Calculated properties

W at the coherent interface of Rh(111) with Ru(0001), one solute atom per 0.75 nm², matched at 1:1 surface cells, rotated by 0°, Ru strained by -0.6% and -0.6% | DFT (r2SCAN) (remark: not checked against measurements; an idealized interface, with no sites tried inside the Ru; the host has moments that may be an artifact; the conductor would break within itself first) | free-surface segregation energy of a solute from a substitutional site in bulk Rh to the Rh fracture surface (negative if bound) -0.35 eV